Calculated properties

HSE06 hybrid DFT predicts that BaSrIr2Rh4In8 (space group P2/m, #10) has a calculated energy gap of 0.00 eV.